Computed values

We ran PBE on a 2D sheet of Ti2Se3S and found that its electron affinity χ is 5.7 eV.

When BaZn4Si3 (P4/mmm) is calculated with SevenNet-l3i5 (machine-learned potential), the ΔH_f is -0.2 eV per atom.